With DFT-PBEsol, we obtain for CrAl4 (Im-3m) (remark: doubtful: the gap is so narrow that the bands may be crossed or inverted) a calculated bandgap energy of 0.13 eV.
Calculations on CaRuO4F (C2/m) with DFT (LDA) yield a calculated bandgap energy of 0.00 eV.
With r2SCANh, we obtain for BiSbOS2 (P4/nmm) a calculated bandgap energy of 0.69 eV.
Calculations on RbMgSb (P4/nmm) (1 GPa) with mBJ yield a calculated bandgap energy of 1.74 eV.
Calculations on Ga4C3 (R-3m) (+0.8% (0001) biaxial strain) with EV93 yield a calculated bandgap energy of 0.56 eV.
Calculations on Zr2Ti4CuAgN2 (I4/mmm) with PBEsol+DMFT yield a calculated bandgap energy of 0.00 eV.
Calculations on In3AlSb3As (Pmm2) with hybrid DFT (HSE06) yield a calculated bandgap energy of 0.53 eV.
With M05-2X, we obtain for CsMg2Cd2P3 (P4mm) (using the CsMg2Cd2As3 cell parameters) a calculated bandgap energy of 3.72 eV.
Calculations on Hf2RuTiO8 (Cmmm) (using the Hf2ZrTiO8 cell parameters) with N12 yield a calculated bandgap energy of 0.00 eV.
With DFT-PBEsol, we obtain for CsKPdH2 (I4mm) a calculated bandgap energy of 1.14 eV.
With hybrid DFT (HSE06), we obtain for MnCo2Zn4 (R-3m) a calculated bandgap energy of 0.00 eV.
Calculations on Al7P4As2Sb (R3m) with hybrid DFT (HSE06) yield a calculated bandgap energy of 0.64 eV.
With DFT (LDA), we obtain for chalcopyrite BeSiAs2 (I-42d) a calculated bandgap energy of 0.86 eV.
With r2SCAN+rVV10, we obtain for ZnS (P3m1) (-2% biaxial strain in the (11-20) plane) a calculated bandgap energy of 2.74 eV. Measurements on unstrained ZnS (β, F-43m) find a band gap of 3.6 eV (0 K).
With hybrid DFT (HSE06), we obtain for ZrNbAlC (P-6m2) a calculated bandgap energy of 0.00 eV.
Calculations on CsSrCO3F (P-6m2) (-0.75% biaxial strain in the (11-20) plane) with DFT-PBEsol yield a calculated bandgap energy of 4.41 eV.